Simulation summary

r2SCAN gives ZrCs2Ge3O9 [P63/m] an E_form of -2.33 eV/atom.